Calculations on InNiLi2 (F-43m, cubic) with r²SCAN yield a formation energy of -0.22 eV per atom.
Calculations on a lead-on-gallium substitution in GaCo2Zr5 (I4/mcm, tetragonal) (1 out of 4) with r2SCAN+SOC yield an energy of substitution of 0.52 eV.
Calculations on a scandium-on-hafnium substitution (site 2 of 4) in Hf4S5Se3 (P3m1, trigonal) (1 out of 12) with HSE06+D3(BJ) yield a calculated HOMO-LUMO gap of 0.000 eV.
Calculations on a neutral aluminum-site vacancy (site 2 of 3) in AlGaAs2 (P1, triclinic) (24-atom cell, chemical potentials of the pure elements) with PET-OMat-S (machine-learned potential) yield an E_form of 3.59 eV.
With PET-OMat-S (machine-learned potential), we obtain for Ga substituting for Pt in PtZn7 (Fm-3m) (1 in 4) an energy of substitution of 1.67 eV.
Calculations on TaRb3S2Se2 (Fmm2, orthorhombic) with PBEsol yield a G_Hill of 6.53 GPa, a Young's modulus E in the Hill approximation of 17.29 GPa and a Poisson's ratio (Hill) of 0.323.
Calculations on Pt substituting for Ni (next to 4 Fe, 4 Mn and 4 Ni) in Mn2Fe2Ni3 (I4mm) (16.7% Pt) with TASK yield a density of states within about 0.4 eV of the Fermi energy of 0.756 states/eV per atom, a degree of spin polarisation around E_F of -51.43 %, a total spin moment m_s of the cell of 28.77 μB and a maximum atom-resolved spin moment of 3.477 μB.
With rMS-RPBEl, we obtain for a free-standing 2D crystal of Ge8SeS3Te4 (remark: doubtful) an E_vac − E_VBM of 4.06 eV.
Calculations on the (0001) surface of Zn6RuCa2 (P-3m1, trigonal) (17.4 Å thick film) with HISS yield a density of states within about 0.2 eV of the Fermi energy of 0.373 states/eV per atom.
Calculations on the (010) surface of Ag2CrGaF8 (Cmmm) (3.8 Å film) with r2SCAN+rVV10 yield an EA of 4.38 eV.
With MS-B86bl, we obtain for a silicon-on-germanium substitution in Ba4GeTeI2 (P2/m, monoclinic) (1 out of 4) (remark: doubtful: it includes the strain energy of another functional's geometry) an energy of substitution of 0.51 eV.
With PET-OMat-S (machine-learned potential), we obtain for a bismuth-on-selenium substitution (site 3 of 6) in Ga3In5Te2Se6 (P1, triclinic) (1 out of 12) (remark: doubtful: it includes the strain energy of another functional's geometry) an energy of substitution of 1.83 eV.